SnSi5N8 (Pm); GLLB-SC; calculated widest gap near the Fermi level: 5.190 eV; calculated gap between filled and empty levels: 5.190 eV